Calculated properties

Crystal, Symmetry, System, Method, Remark, Result
CaFe₂P₂, "I4/mmm, No. 139", -, DFT-r2SCAN, -, energy of formation -0.73 eV/atom
In3Ga2AlN6, P3m1, -, DFT-r2SCAN, -, computed smallest direct gap 0.421 eV
zincblende aluminum monophosphide, "F4̄3m, No. 216", "-3% (110) biaxial strain, out-of-plane dimension fixed", DFT-PBE, -, lowest optical phonon at the zone centre (negative if imaginary) 456.4 cm⁻¹
aluminium nitride, -, -, DFT-PBEsol, -, mean electron mass 0.30 m_e
Eu2STe, P4/mmm, -, CHGNet 0.3.0 (machine-learned potential), without LO-TO splitting, top optical phonon 147 cm-1
CoNiSi, "F4̄3m, No. 216", -, DFT-PBEsol, doubtful, net moment 0.47 μB/atom
ScFeCl6, -, "sheet, +2% biaxial strain in its plane", DFT-PBEsol, -, net moment 0.62 μB/atom
Cr4ZnGeC2, P-6m2, -, SevenNet-l3i5 (machine-learned potential), -, volume 11.1 Å³/atom
SnBiSbSe₄, "R3m, No. 160", -, r2SCAN+rVV10, -, volume 27.9 Å³/atom
Na₆CSe, "R3̄m, No. 166", -, DFT-PBEsol, -, lattice constant a 4.687 Å; lattice constant c 33.81 Å; density 1.773 g/cm³; mean distance to the nearest neighbour 2.649 Å
CsOs₂O₆, "Fd3̄m, No. 227", at p = 12 GPa, DFT-PBEsol, -, density of states within about 0.4 eV of the Fermi level 0.549 states/eV per atom
CsMgBiH6, P3m1, -, DFT-PBEsol, -, mean electron mass 0.73 m_e
Ga4Al4P7As, P3m1, -, GLLB-SC, -, mean electron mass 0.34 m_e
Hg₂STe, "P6₃mc, No. 186", -, Stillinger-Weber (force field), -, lowest optical phonon at the zone centre (negative if imaginary) 27.86 cm⁻¹
GeSi₂, "P3̄m1, No. 164", "uniaxial [11̄00] strain of +2.4%, laterally clamped", GW (G0W0 from PBE), "doubtful: the k-points may have missed a band edge, or a crossing of bands", computed band gap 0.88 eV
V₂RhPd₂Ga, "P3̄m1, No. 164", -, DFT-PBE, -, lattice constant a 4.290 Å; lattice constant c 11.00 Å